Computed values

a-InGaZnO4 cooled at a rate of 270 × 10¹² K/s, Ga atom (bonded to 4 O; 2.93 Å from the defect) at interstitial H (charge -1; as H on metal; nearest metals Zn at 1.7 Å, In at 1.9 Å, Ga at 2.9 Å, In at 3.1 Å and Ga at 3.5 Å) by r2SCAN meta-GGA (remark: not checked against measurements; a learned potential made the glass; usually not the lowest form at this charge; includes a lasting rearrangement of the glass; without the cell's charged background, about 0.2 eV higher per unit of positive charge; with the core hole its sign may differ) -> initial-state ΔBE(Ga 1s) vs. the Ga mean in the defect-free film 0.03 eV, initial-state gallium 1s core-electron binding energy minus that of the same atom without the defect -0.01 eV